Computed values

[r2SCAN] AuPt8Y3 in R3m: states at the Fermi level = 0.49 per eV per atom
[r2SCAN] Rh9MoV2 in R3m: resistivity times mean free path along worst axis = 13.7 ×10⁻¹⁶ Ω m²
[r2SCAN+rVV10] NpHgPbBr6 in P-31c: electrons per atom (filled shells, Np 5f) = 3.9, band centre from the valence band top (filled shells, Np 5f) = -1.69 eV, electrons per atom (filled shells, Br 4p) = 5.3, band centre from the valence band top (filled shells, Br 4p) = -2.95 eV
[r2SCAN+rVV10] C11H9Cl2N3O5 in P-1: formation energy = -0.2 eV/atom
[r2SCAN] Al3PtCo2 in P4/mmm: log moment slope with log volume = 1.87, hydrostatic bulk modulus = 184 GPa
[r2SCAN] La3Co2Ge7 in Cmmm: nearest neighbours (Co–Ge) = 2.35 Å, nearest neighbours (La–Ge) = 3.05 Å
[r2SCAN+rVV10] C12H11N3O4 in P21: electron density of states mass = 4.9 m_e, effective density of conduction states at 300 K = 2.7e+20 per cm³, distance to the next conduction band = 0.04 eV, hole mass = 24 m_e, hole density of states mass = 13 m_e, effective density of valence states at 300 K = 1.2e+21 per cm³
[r2SCAN+rVV10] Bi2CuY in P4/nmm: electrons per atom (filled shells, Y 4d) = 2.2, band centre from the Fermi level (filled shells, Y 4d) = -2.69 eV, electrons per atom (filled shells, Cu 3d) = 9.8, band centre from the Fermi level (filled shells, Cu 3d) = -3.36 eV, electrons per atom (filled shells, Bi 6s) = 1.7, band centre from the Fermi level (filled shells, Bi 6s) = -11.36 eV
[r2SCAN] CeB4 in P4/mbm: net magnetic moment = 0.1 μB/atom
[r2SCAN] RuHoGe in Pnma: electrons per atom (filled shells, Ho 5d) = 2.1, band centre from the Fermi level (filled shells, Ho 5d) = -2.35 eV, electrons per atom (filled shells, Ru 4d) = 7.5, band centre from the Fermi level (filled shells, Ru 4d) = -2.04 eV, electrons per atom (filled shells, Ge 4s) = 1.3, band centre from the Fermi level (filled shells, Ge 4s) = -9.10 eV
[r2SCAN] ordered Ba0.8Sr0.2SnO3 in P4/mmm: elastic constant (C11) = 298 GPa, elastic constant (C12) = 92.0 GPa, elastic constant (C13) = 90.8 GPa, elastic constant (C33) = 298 GPa, elastic constant (C44) = 101 GPa, elastic constant (C66) = 102 GPa
[r2SCAN] ordered Mg0.8Cd0.2S in P3m1: electrons per atom (filled shells, Cd 4d) = 10, band centre from the valence band top (filled shells, Cd 4d) = -7.43 eV, electrons per atom (filled shells, S 3p) = 5.4, band centre from the valence band top (filled shells, S 3p) = -1.98 eV
[r2SCAN] Ba6Pd2N in P21/c: plasma frequency = 1.47 eV, rms Fermi velocity = 2.08 ×10⁵ m/s, resistivity times mean free path = 51.4 ×10⁻¹⁶ Ω m², lowest plasma frequency = 1.36 eV, highest plasma frequency = 1.54 eV, resistivity times mean free path along best axis = 46.6 ×10⁻¹⁶ Ω m²
[r2SCAN+rVV10] Bi4SnIn2Ba2 in C2/m: nearest neighbours (In–Bi) = 2.97 Å, nearest neighbours (Sn–Bi) = 3.32 Å, nearest neighbours (Ba–Bi) = 3.54 Å
[HSE06] gallium(III) selenide in P6_122: theoretical least direct gap = 2.13 eV, theoretical band gap with spin-orbit coupling = 2.10 eV; vs expt.: Ga2Se3 (phase not stated): band gap 2.0 eV; Ga2Se3 (α, sphalerite, F-43m): smallest direct gap 2.1 eV
[r2SCAN] Ga4Au3Cu4 in P1: mean Bader basin volume (Cu) = 12.5 Å³, mean Bader basin volume (Au) = 19.9 Å³, mean Bader basin volume (Ga) = 13.7 Å³
[r2SCAN+U] V3O4F2 in P-1: electron density of states mass = 3.3 m_e, effective density of conduction states at 300 K = 1.5e+20 per cm³, distance to the next conduction band of its spin = 0.01 eV, distance to the conduction bottom of the other spin = 1.19 eV, hole mass = 4.2 m_e, hole density of states mass = 3.1 m_e
[r2SCAN] FrS2AtO8 in C2/m: field gradient Vzz (Fr) = -2.84 ×10²¹ V/m², field gradient's asymmetry (Fr) = 0.77, field gradient Vzz (S) = -5.26 ×10²¹ V/m², field gradient's asymmetry (S) = 0.43, quadrupole coupling size (S) = 8.83 MHz, highest NQR line (S) = 4.55 MHz
[r2SCAN+rVV10] ordered Mg0.5Cd2.5PCl3 in P-3m1: electrons per atom (filled shells, Cd 4d) = 10, band centre from the valence band top (filled shells, Cd 4d) = -7.28 eV, electrons per atom (filled shells, P 3p) = 4.6, band centre from the valence band top (filled shells, P 3p) = -0.86 eV, electrons per atom (filled shells, Cl 3p) = 5.7, band centre from the valence band top (filled shells, Cl 3p) = -2.64 eV
[r2SCAN] Rh4Sr3Si4 in I-43m: permittivity at 633 nm (ε1) = -0.33, permittivity at 633 nm (ε2) = 13
[r2SCAN] PdZnLa2O6 in P2_1/c: field gradient Vzz (La) = -11.4 ×10²¹ V/m², field gradient's asymmetry (La) = 0.35, quadrupole coupling size (La) = 56.7 MHz, highest NQR line (La) = 12.0 MHz, field gradient Vzz (Zn) = -0.41 ×10²¹ V/m², field gradient's asymmetry (Zn) = 0.22
[r2SCAN] Al2RhFe in I4/mmm: resistivity times mean free path along worst axis = 23.1 ×10⁻¹⁶ Ω m²
[r2SCAN] Ga2Rh2Mg in P4/mbm: interband ε2 (0.5 eV) = 47, interband ε2 (0.75 eV) = 28, interband ε2 (1 eV) = 22, interband ε2 (1.25 eV) = 20, interband ε2 (1.5 eV) = 17, interband ε2 (2 eV) = 14
[r2SCAN] orthorhombic TiTb2O5: shear modulus = 71.4 GPa, Young's modulus = 185 GPa, Poisson ratio = 0.29, density = 6.83 g/cm³, hydrostatic bulk modulus = 149 GPa, universal anisotropy index = 0.21